- ZrSn$_4$S$_{10}$ (zirconium tin sulfide) in #164, neutral tin self-interstitial, 45-atom cell: PBE+D3(BJ) (remark: doubtful) M$_{tot}$ per cell 0.005 Bohr magnetons
- Na2Sn5Bi in I4/mmm: WC volume per atom 26.9 Å³ per atom
- AlN in F-43m, (110) surface, 4.6 Å film: HSE06@PBE theoretical E$_{gap}$ 2.86 eV; vs measured: bulk AlN (zinc blende, F-43m): band gap 5.34 eV (indirect)
- scandium orthoaluminate in #74: PBEsol ΔH$_f$ -3.26 eV per atom